First-principles data

Q: What does BEEF-vdW on rev-vdW-DF2 geometries give for an ordered monolayer of the thiol C4H10S (R-SH → RS* + H*, R = butyl, H* on a surface anion) on clean AlN(10-10) (2-molecule cell, 4.32 molecules/nm²) (remark: not checked against measurements)?
A: The average reaction energy per adsorbate (uncoated surface and gas as reference, negative = favourable) is -2.96 eV.

Task: estimate the optB88-vdW on rev-vdW-DF2 geometries result for an ordered monolayer of the phosphonic acid C10H6F17O3P (R-PO(OH)2 → RPO3H* + H*, R = 1H,1H,2H,2H-perfluorodecyl, H* on a surface anion) on clean rutile SnO2(110) slab (2-molecule cell, 3.11 molecules/nm²) (remark: not checked against measurements; sensitive to the slab's thickness; a proton has passed between the heads, so the equation gives their average form).
Answer: average reaction energy per adsorbate (uncoated surface and gas as reference, negative = favourable) -4.34 eV

Task: estimate the rev-vdW-DF2 result for an ordered monolayer of the phosphonic acid C4H11O3P (R-PO(OH)2 → RPO3H* + ½ H2, R = butyl) on clean NiAl(110) (2-molecule cell, 3.46 molecules/nm²) (remark: not checked against measurements).
Answer: average reaction energy per adsorbate (uncoated surface and gas as reference, negative = favourable) -2.54 eV, monolayer formation energy per unit area from the uncoated surface and the gas (negative if favourable) -8.8 eV/nm² and Φ_bare 4.91 eV

Task: estimate the r2SCAN+rVV10 on rev-vdW-DF2 geometries result for an ordered monolayer of the carboxylic acid C12H24O3 (R-COOH → RCOO* + ½ H2, R = 11-hydroxyundecyl) on Co(0001) (clean surface) (2-molecule cell, 5.44 molecules/nm²) (remark: not checked against measurements).
Answer: average reaction energy per adsorbate (uncoated surface and gas as reference, negative = favourable) -2.19 eV and Φ_bare 5.12 eV

Q: What does optB88-vdW on rev-vdW-DF2 geometries give for an ordered monolayer of the phosphonic acid C12H27O3P (R-PO(OH)2 → RPO3* + H2, R = dodecyl) on Rh(111) (clean surface) (1-molecule cell, 4.02 molecules/nm²) (remark: not checked against measurements)?
A: The average reaction energy per adsorbate (uncoated surface and gas as reference, negative = favourable) is -2.27 eV.

Q: What does rev-vdW-DF2 give for an ordered monolayer of the sulfonic acid C12H26O3S (R-SO3H → RSO3* + H*, R = dodecyl, H* on a surface anion) on bare tetragonal SrTiO3(001), TiO2-ended (2.2 molecules per nm², 2 per cell) (remark: not checked against measurements)?
A: The average reaction energy per adsorbate (uncoated surface and gas as reference, negative = favourable) is -3.48 eV and the monolayer formation energy per unit area from the uncoated surface and the gas (negative if favourable) is -7.7 eV/nm².

Q: What does optB88-vdW on rev-vdW-DF2 geometries give for an ordered monolayer of the phosphonic acid C6H7O3P (R-PO(OH)2 → RPO3* + H2, R = phenyl) on Ag(111) (clean surface) (1-molecule cell, 3.47 molecules/nm²) (remark: not checked against measurements)?
A: The average reaction energy per adsorbate (uncoated surface and gas as reference, negative = favourable) is -0.54 eV.

Q: What does r2SCAN+rVV10 on rev-vdW-DF2 geometries give for an ordered monolayer of the thiol C10H5F17S (R-SH → RS* + ½ H2, R = 1H,1H,2H,2H-perfluorodecyl) on Al(111) (clean surface) (1-molecule cell, 2.9 molecules/nm²) (remark: not checked against measurements; a thicker slab binds a little more weakly)?
A: The average reaction energy per adsorbate (uncoated surface and gas as reference, negative = favourable) is -1.91 eV.

Q: What does r2SCAN+rVV10 on rev-vdW-DF2 geometries give for an ordered monolayer of the alcohol C4H10O (R-OH → RO* + H*, R = butyl, H* on a surface anion) on clean monoclinic ZrO2(001) (2-molecule cell, 2.48 molecules/nm²) (remark: not checked against measurements; the surface may rebuild to a lower form)?
A: The average reaction energy per adsorbate (uncoated surface and gas as reference, negative = favourable) is -2.52 eV.

Q: What does BEEF-vdW on rev-vdW-DF2 geometries give for an ordered monolayer of the thiol C8H18S (R-SH → RS* + ½ H2, R = octyl) on Re(0001) (clean surface) (2-molecule cell, 4.36 molecules/nm²) (remark: not checked against measurements)?
A: The average reaction energy per adsorbate (uncoated surface and gas as reference, negative = favourable) is -2.10 eV and the Φ_bare is 5.23 eV.

Q: What does optB88-vdW on rev-vdW-DF2 geometries give for an ordered monolayer of the alcohol C12H26O (R-OH → RO* + ½ H2, R = dodecyl) on bare Au(111) (3.92 molecules per nm², 2 per cell) (remark: not checked against measurements; without the herringbone reconstruction)?
A: The average reaction energy per adsorbate (uncoated surface and gas as reference, negative = favourable) is -0.51 eV.

Q: What does BEEF-vdW on rev-vdW-DF2 geometries give for an ordered monolayer of the phosphonic acid C8H19O3P (R-PO(OH)2 → RPO3* + H2, R = octyl) on bare RuAl(110) (3.99 molecules per nm², 1 per cell) (remark: not checked against measurements; r2SCAN+rVV10's magnetism here may be an artefact)?
A: The average reaction energy per adsorbate (uncoated surface and gas as reference, negative = favourable) is -1.90 eV and the Φ_bare is 4.91 eV.

Q: What does BEEF-vdW on rev-vdW-DF2 geometries give for an ordered monolayer of the phosphonic acid C10H6F17O3P (R-PO(OH)2 → RPO3H* + ½ H2, R = 1H,1H,2H,2H-perfluorodecyl) on Pt(111) (clean surface) (1-molecule cell, 3.75 molecules/nm²) (remark: not checked against measurements)?
A: The average reaction energy per adsorbate (uncoated surface and gas as reference, negative = favourable) is -1.04 eV and the Φ_bare is 5.92 eV.

Q: What does optB88-vdW on rev-vdW-DF2 geometries give for an ordered monolayer of the silanetriol C6H7F9O3Si (O-H* + R-Si(OH)3 → O-Si(OH)2R* + H2O, R = 1H,1H,2H,2H-perfluorohexyl) on 4H-SiC(0001) with one OH on every top-layer Si atom (1-molecule cell, 2.44 molecules/nm²) (remark: not checked against measurements; on the hexagonally stacked one of this polytype's two terraces; the silanes aren't cross-linked)?
A: The average reaction energy per adsorbate (uncoated surface and gas as reference, negative = favourable) is -1.38 eV.

Q: What does BEEF-vdW on rev-vdW-DF2 geometries give for an ordered monolayer of the sulfonic acid C18H38O3S (R-SO3H → RSO3* + ½ H2, R = octadecyl) on bare Ta(110) (4.35 molecules per nm², 1 per cell) (remark: not checked against measurements)?
A: The average reaction energy per adsorbate (uncoated surface and gas as reference, negative = favourable) is -3.45 eV and the Φ_bare is 5.01 eV.

Q: What does rev-vdW-DF2 give for an ordered monolayer of the phosphonic acid C18H39O3P (R-PO(OH)2 → RPO3H* + ½ H2, R = octadecyl) on Ti(0001) (clean surface) (2-molecule cell, 3.85 molecules/nm²) (remark: not checked against measurements; r2SCAN+rVV10's magnetism here may be an artefact; a packing that reacted further is lower, so the layer may not last; without spin, though the layer may be magnetic)?
A: The average reaction energy per adsorbate (uncoated surface and gas as reference, negative = favourable) is -5.02 eV and the monolayer formation energy per unit area from the uncoated surface and the gas (negative if favourable) is -19.3 eV/nm².

Task: estimate the rev-vdW-DF2 result for an ordered monolayer of the thiol C7H8S (R-SH → RS* + ½ H2, R = benzyl) on Mo(110) (clean surface) (2-molecule cell, 4.77 molecules/nm²) (remark: not checked against measurements).
Answer: average reaction energy per adsorbate (uncoated surface and gas as reference, negative = favourable) -2.77 eV, monolayer formation energy per unit area from the uncoated surface and the gas (negative if favourable) -13.2 eV/nm² and Φ_bare 4.85 eV

Q: What does rev-vdW-DF2 give for an ordered monolayer of the alkyne C20H38 (C-H* + R-C≡CH → C-CH=CHR*, R = octadecyl) on diamond(111) with complete H termination of the top C atoms, one H each (2-molecule cell, 5.21 molecules/nm²) (remark: not checked against measurements)?
A: The average reaction energy per adsorbate (uncoated surface and gas as reference, negative = favourable) is -2.71 eV and the monolayer formation energy per unit area from the uncoated surface and the gas (negative if favourable) is -14.1 eV/nm².

Q: What does optB88-vdW on rev-vdW-DF2 geometries give for an ordered monolayer of the phosphonic acid C6H7O3P (R-PO(OH)2 → RPO3H* + H*, R = phenyl, H* on a surface anion) on clean wz-ZnO(10-10) surface (2-molecule cell, 3.98 molecules/nm²) (remark: not checked against measurements; protons moved, so the layer isn't quite the equation's product)?
A: The average reaction energy per adsorbate (uncoated surface and gas as reference, negative = favourable) is -3.49 eV.

Q: What does rev-vdW-DF2 give for an ordered monolayer of the amine C18H39N (R-NH2 → RNH2*, R = octadecyl) on adsorbate-free β-phase Mo2N(001) (1-molecule cell, 5.54 molecules/nm²) (remark: not checked against measurements; r2SCAN+rVV10's magnetism here may be an artefact; the uncoated surface has a lower, rebuilt form)?
A: The average reaction energy per adsorbate (uncoated surface and gas as reference, negative = favourable) is -2.40 eV and the monolayer formation energy per unit area from the uncoated surface and the gas (negative if favourable) is -13.3 eV/nm².

Task: estimate the rev-vdW-DF2 result for an ordered monolayer of the amine C18H39N (R-NH2 → RNH2*, R = octadecyl) on bare rutile GeO2(110) (3.74 molecules per nm², 2 per cell) (remark: not checked against measurements; sensitive to the slab's thickness).
Answer: average reaction energy per adsorbate (uncoated surface and gas as reference, negative = favourable) -2.95 eV and monolayer formation energy per unit area from the uncoated surface and the gas (negative if favourable) -11.0 eV/nm²

Q: What does rev-vdW-DF2 give for an ordered monolayer of the phosphonic acid C4H11O3P (R-PO(OH)2 → RPO3H* + ½ H2, R = butyl) on Ru(10-10) (clean surface) (1-molecule cell, 4.36 molecules/nm²) (remark: not checked against measurements)?
A: The average reaction energy per adsorbate (uncoated surface and gas as reference, negative = favourable) is -2.65 eV, the monolayer formation energy per unit area from the uncoated surface and the gas (negative if favourable) is -11.5 eV/nm² and the Φ_bare is 5.10 eV.

Task: estimate the optB88-vdW on rev-vdW-DF2 geometries result for an ordered monolayer of the alcohol C18H38O (R-OH → RO* + H*, R = octadecyl, H* on a surface anion) on bare GaN(10-10) (4.06 molecules per nm², 2 per cell) (remark: not checked against measurements).
Answer: average reaction energy per adsorbate (uncoated surface and gas as reference, negative = favourable) -4.61 eV

Q: What does r2SCAN+rVV10 on rev-vdW-DF2 geometries give for an ordered monolayer of the carboxylic acid C12H24O3 (R-COOH → RCOO* + ½ H2, R = 11-hydroxyundecyl) on W(110) (clean surface) (2-molecule cell, 4.04 molecules/nm²) (remark: not checked against measurements; a carboxylate has bent over, and binds through its carbon too)?
A: The average reaction energy per adsorbate (uncoated surface and gas as reference, negative = favourable) is -3.24 eV.